DFT results

compound & symmetry & system & theory & remark & result \\
\hline
C$_{6}$H$_{12}$N$_{4}$O$_{8}$Si & No. 2 & - & MACE-MPA-0+D3(BJ) (machine-learned potential) & doubtful: it relaxed to a cell whose proportions differ from the given one's by over 8%; without LO-TO splitting & highest Γ-point phonon frequency 3087 1/cm \\
Rb$_{2}$PbSe$_{2}$O$_{8}$ & No. 166 & - & DFT-PBEsol & without LO-TO splitting & highest Γ-point phonon frequency 877 1/cm \\
Rh$_{2}$CoGe & No. 139 & - & DFT-PBEsol & - & elastic tensor component C$_{33}$ 314.6 GPa; elastic tensor component C$_{44}$ 120.2 GPa; Hill-averaged Poisson ratio 0.336; speed of sound (longitudinal, polycrystalline) 5.678 km/s; S-wave velocity of the polycrystalline material 2.823 km/s; Debye temperature Θ$_{D}$ from the average sound velocity 402.9 K \\
Mg$_{2}$PdO$_{4}$ & No. 65 & - & PBEsol+DMFT & - & largest lasting magnetic moment of any d shell in the paramagnetic regime 0.046 μB; largest unscreened (instantaneous) d-shell local moment 1.096 μB \\
In$_{4}$N$_{3}$P & No. 8 & +2.4% biaxial strain in the (001) plane & DFT-PBEsol & - & average volume per atom 18 Å^3/atom \\
NbCoCu$_{4}$ & No. 216 & +1.5% biaxial strain in the (001) plane & HSEsol & - & average volume per atom 12 Å^3/atom \\
TiSnPtSe$_{6}$ & No. 149 & at 2 GPa & r²SCAN+rVV10 & - & average volume per atom 23 Å^3/atom \\
Cu$_{2}$ZnSnS$_{3}$Se & No. 9 & +3% biaxial strain in the (001) plane & DFT-HSE06 & - & theoretical electronic band gap 0.0 eV \\
GdScSi & No. 139 & - & rMS-RPBEl & - & total magnetic moment per atom 2.7 μB per atom \\
MoVTe$_{4}$ & No. 164 & -1% biaxial strain in the (0001) plane & SCAN+rVV10 & - & total magnetic moment per atom 0.2 μB per atom \\
IrPt4Ag3 & P3m1 & - & DFT-r2SCAN & doubtful & total magnetic moment per atom 0.1 μB per atom \\
TaVPd$_{10}$ & No. 12 & - & BEEF-vdW & - & theoretical electronic band gap 0.0 eV \\